K2VTe3O12 in R-3m by r2SCAN+rVV10 -> electron effective mass 1.19 m_e
GeO2 (germanium oxide) in #61 by r2SCAN+rVV10 -> electron effective mass 0.27 m_e
GaAgSi3H2Br3 in #2 by r2SCAN, without spin-orbit coupling, over all directions -> electron effective mass 0.39 m_e
GaTlF6 in #148 by r2SCAN+rVV10 -> electron effective mass 0.57 m_e
celestine (SrSO4) in Pnma, carriers: electrons by HSE06 with spin-orbit coupling where it matters, over all directions -> electron effective mass 0.49 m_e
BeLi2GeS4 in #82 by r2SCAN, without spin-orbit coupling, over all directions -> electron effective mass 0.95 m_e
AlGe2AsO8 in C2/c by r2SCAN+rVV10 -> electron effective mass 0.33 m_e
InLi2BS4 in #7 by r2SCAN -> electron effective mass 0.70 m_e
Cd4MgO5 in #82 by HSE06 with spin-orbit coupling where it matters, over all directions -> electron effective mass 0.23 m_e
Ca3Mn2C5N10 in #12 by r2SCAN+rVV10 -> electron effective mass 2.00 m_e
GaOF in #62 by r2SCAN -> electron effective mass 0.37 m_e
GaAsO4 in Imma by r2SCAN+rVV10 -> electron effective mass 0.27 m_e
Ti2La2SiO9 in #12 by HSE06 with spin-orbit coupling where it matters, over all directions -> electron effective mass 2.30 m_e
MgZnO2 in Pna21 by r2SCAN, without spin-orbit coupling, over all directions -> electron effective mass 0.32 m_e
Tl2Ge2O5 in #5, carriers: electrons by HSE06 with spin-orbit coupling where it matters, over all directions -> electron effective mass 1.09 m_e
AlGeSbO6 in #102 by r2SCAN+rVV10 -> electron effective mass 0.33 m_e
PbSO4F2 in #14 by r2SCAN+rVV10 -> electron effective mass 0.80 m_e
LiBS2 (lithium metathioborate) in #122 by r2SCAN, without spin-orbit coupling, over all directions -> electron effective mass 0.42 m_e
Al3GaBe4Mg2N8 in #164 by HSE06 with spin-orbit coupling where it matters, over all directions -> electron effective mass 0.35 m_e
Ge11Si5O32 in #81 by r2SCAN, without spin-orbit coupling, over all directions -> electron effective mass 0.55 m_e
GeSiSe4 in #82 by r2SCAN+rVV10, without spin-orbit coupling, over all directions -> electron effective mass 0.63 m_e
BaGeSiO5 in #19, carriers: electrons by HSE06 with spin-orbit coupling where it matters, over all directions -> electron effective mass 0.52 m_e
Ga6AgBr6Cl5 in #1 by r2SCAN, without spin-orbit coupling, over all directions -> electron effective mass 0.64 m_e
LiGe2As3O12 in #167 by r2SCAN+rVV10 -> electron effective mass 0.38 m_e